First-principles data

An O atom (bonded to 1 In, 1 Ga and 2 Zn at 1.89 to 2.17 Å) in amorphous InGaZnO$_4$ generated with a cooling rate of 3 K/ps (defect-free, melt-quenched sample 5) was studied in HSE06 on r²SCAN geometries (remark: such values missed their lab check; a learned potential made the glass), where its nuclear quadrupole coupling constant C_Q of ¹⁷O equals -2.72 MHz.

An O atom (bonded to 2 In and 1 Ga at 1.82 to 2.13 Å) in amorphous In-Ga-Zn-O (In:Ga:Zn = 4:2:3) (defect-free, melt-quenched sample 6) was studied in HSE06 on r²SCAN geometries (remark: such values missed their lab check; a learned potential made the glass), where its nuclear quadrupole coupling constant C_Q of ¹⁷O equals 4.84 MHz.

Within HSE06 on r²SCAN geometries, an O atom (bonded to 1 In, 1 Ga and 1 Zn; 3.11 Å from the defect) at interstitial H (charge -1; as H on metal; nearest metals Zn at 1.6 Å, Zn at 1.7 Å, Ga at 2.8 Å, Zn at 3.3 Å and Ga at 3.3 Å) in amorphous In-Ga-Zn oxide (In:Ga:Zn = 2:1:2) (remark: such values missed their lab check; a learned potential made the glass; usually not the lowest form at this charge) is found to have a nuclear quadrupole coupling constant C_Q of ¹⁷O of 5.90 MHz.

Within HSE06 on r²SCAN geometries, an O atom (bonded to 1 In and 2 Zn; 2.95 Å from the defect) at interstitial H (charge +1; as a hydroxyl; nearest metals In at 2.6 Å, In at 2.6 Å, In at 3.0 Å, Ga at 3.2 Å and In at 3.8 Å) in amorphous In-Ga-Zn-O (In:Ga:Zn = 3:1:1) (remark: such values missed their lab check; a learned potential made the glass; the sign means little, as η is near 1) is found to have a nuclear quadrupole coupling constant C_Q of ¹⁷O of -4.10 MHz.

Within r2SCAN meta-GGA, an O atom (bonded to 1 In, 1 Ga and 1 Zn at 1.88 to 2.10 Å) in amorphous In-Ga-Zn-O (In:Ga:Zn = 1:3:2) (defect-free, melt-quenched sample 2) (remark: such values missed their lab check; a learned potential made the glass) is found to have a nuclear quadrupole coupling constant C_Q of ¹⁷O of 5.21 MHz and a η$_Q$ of 0.66.

An O atom (bonded to 1 In, 2 Ga and 1 Zn; 2.87 Å from the defect) at interstitial H (charge -1; as a hydroxyl; nearest metals Zn at 2.3 Å, Zn at 2.4 Å, Ga at 2.7 Å, Zn at 2.7 Å and Ga at 2.7 Å) in amorphous In-Ga-Zn-O (In:Ga:Zn = 2:2:1) was studied in LAK on r²SCAN geometries (remark: such values missed their lab check; a learned potential made the glass; the structure isn't a minimum in HSE06; metals trap two of the electrons, and in HSE06 such forms are almost never as stable as charge +1), where its nuclear quadrupole coupling constant C_Q of ¹⁷O equals 4.17 MHz.

Within r2SCAN meta-GGA, an O atom (bonded to 3 In and 1 Ga; 3.62 Å from the defect) at an O vacancy (charge +2; the missing O was bonded to 2 In and 2 Zn; nearest metals Zn at 2.2 Å, Zn at 2.4 Å, In at 2.5 Å, In at 2.7 Å and Ga at 2.9 Å) in amorphous In-Ga-Zn-O (In:Ga:Zn = 2:1:1) (remark: such values missed their lab check; a learned potential made the glass; includes a lasting rearrangement of the glass; the sign means little, as η is near 1) is found to have a nuclear quadrupole coupling constant C_Q of ¹⁷O of -1.95 MHz and a η$_Q$ of 0.97.